[PBEsol on HSE06 geometries] 2H-AlN, Zn incorporated on the Al sublattice paired with interstitial H (Zn_Al–H_i), charge -1, spin 1/2, about Cs symmetry, nucleus: Al with 4 N at 1.87 to 1.90 Å, 4.0 Å from the atom with the most spin (remark: this charge is never the stable one; the isotropic part lacks core polarization): isotropic ²⁷Al hyperfine coupling a = 32.1 MHz, axial ²⁷Al hyperfine coupling b (A∥ = a + 2b) = 2.49 MHz